First-principles data

| Formula | Case | Functional | Remark | Result |
|---|---|---|---|---|
| amorphous Ga-Zn-O with Ga:Zn = 1:1 | O vacancy holding one H (charge 0; as H on metal; the missing O was bonded to 3 Ga; nearest metals Ga at 1.6 Å, Ga at 2.0 Å, Ga at 2.1 Å, Zn at 3.2 Å and Zn at 3.3 Å) | HSE06 hybrid DFT | not checked against measurements; a learned potential made the glass; it may ionize in a larger cell | relative energy referenced to the average of the two adjacent charge states (if positive, not stable at any Fermi level) 0.83 eV |
| amorphous InGaZnO4 of low density (4.75 g/cm³) | O vacancy holding one H (charge 0; as H on metal; the missing O was bonded to 1 In, 1 Ga and 1 Zn; nearest metals In at 2.1 Å, Zn at 2.1 Å, Ga at 3.0 Å, Ga at 3.5 Å and Zn at 3.7 Å) | HSE06 hybrid DFT | not checked against measurements; a learned potential made the glass | relative energy referenced to the average of the two adjacent charge states (if positive, not stable at any Fermi level) 0.24 eV |
| a-InGaZnO (In:Ga:Zn = 3:2:1) | interstitial H (charge 0; as H on metal; nearest metals Zn at 1.7 Å, Zn at 2.3 Å, Ga at 2.9 Å, Ga at 3.2 Å and Ga at 3.3 Å) | HSE06 hybrid DFT | not checked against measurements; a learned potential made the glass; the structure isn't a minimum in HSE06 | ½[ε(q+1/q) − ε(q/q−1)], positive if this form is never stable, counting only the hydride at -1 1.90 eV |
| a-InGaZnO (In:Ga:Zn = 1:4:1) | O vacancy (charge +1; the missing O was bonded to 1 Ga and 2 Zn; nearest metals Zn at 1.6 Å, Ga at 2.0 Å, Zn at 2.2 Å, Ga at 3.2 Å and In at 3.6 Å) | HSE06 hybrid DFT | not checked against measurements; a learned potential made the glass | relative energy referenced to the average of the two adjacent charge states (if positive, not stable at any Fermi level) 1.13 eV |
| a-InGaZnO (In:Ga:Zn = 2:1:2) | interstitial H (charge 0; as H on metal; nearest metals Zn at 1.7 Å, Ga at 3.0 Å, Zn at 3.4 Å, In at 3.4 Å and In at 3.5 Å) | HSE06 hybrid DFT | not checked against measurements; a learned potential made the glass; the structure isn't a minimum in HSE06 | ½[ε(q+1/q) − ε(q/q−1)], positive if this form is never stable, counting only the hydride at -1 2.01 eV |